Simulation summary

α-cristobalite SiO2(101) with 4.9 single silanols per nm², reaction O-SiMe3* + WF6 → O-WF5* + SiMe3F (inhibitor's displacement; following O-H* + SiMe3(NMe2) → O-SiMe3* + HNMe2; the grafted Si is bonded to one O of the surface), 1.63 nm² cell; HSE06-D3(BJ)//r2SCAN+rVV10 (remark: not checked against measurements; a higher saddle may lie on the way); activation barrier (from the adsorbed state): 2.00 eV; transition-state energy (relative to the separated reactants): 1.56 eV; reverse barrier (from the adsorbed products): 2.39 eV; overall barrier (largest rise from any state to a later one, desorption included): 2.00 eV